1. Sr2Cu2BiSb [C2/m, No. 12]: HSE06 mixing energy relative to SrCuBi and SrCuSb in the P63/mmc structure 1.166 meV/atom
2. Sr4Cu4Bi3Sb [Imm2, No. 44]: HSE06 mixing energy relative to SrCuBi and SrCuSb in the P63/mmc structure 1.524 meV/atom